DFT results

Formula  System  Functional  Remark  Initial-state gallium 1s core-electron binding energy minus its mean value in the film without defects [eV]  Initial-state contribution to the Ga 1s binding energy shift, referenced to the same atom with no defect present [eV]
InGaZnO4 in the amorphous phase  Ga atom (with a share of the trapped electrons; neighbours O at 1.87, 1.88 and 1.98 Å; nearest metal Ga at 2.53 Å; 1.46 Å from the defect) at an O vacancy (charge 0; the missing O was bonded to 2 Ga and 1 Zn; nearest metals Ga at 1.4 Å, Ga at 1.5 Å, Zn at 2.8 Å, In at 2.9 Å and In at 3.4 Å)  r²SCAN  not checked against measurements; a learned potential made the glass; includes a lasting rearrangement of the glass; with the core hole its sign may differ  0.04  -0.13